According to r2SCAN meta-GGA, the (0 1 0) facet of Fe2Pd5 (C2/c) has a WF of 4.71 eV. At the r2SCAN+rVV10 level, the (1 1 1) facet of L12 Cu3Ag (Pm-3m) shows a WF of 4.77 eV. At the r2SCAN+rVV10 level, the (0001) surface of InSb2Se6 (P-31m) shows a WF of 5.52 eV. At the r2SCAN meta-GGA level, the (0 0 1) facet of TiPd4In3 (Pmmn) shows a WF of 4.61 eV. At the r2SCAN meta-GGA level, the (210) surface of NiCu2Be2 (P4/mbm) (no spin) shows a WF of 4.74 eV. At the r2SCAN meta-GGA level, the (10-11) facet of SrMoN2 (P63/mmc) shows a WF of 2.86 eV. At the DFT (PBEsol) level, the (010) surface of WSi2 (C2/m) shows a WF of 4.39 eV. In the lab, WSi2 (I4/mmm) shows a work function of 4.62 eV. At the r2SCAN meta-GGA level, the (10-14) facet of AlTaN2 (P63/mmc) shows a WF of 3.96 eV.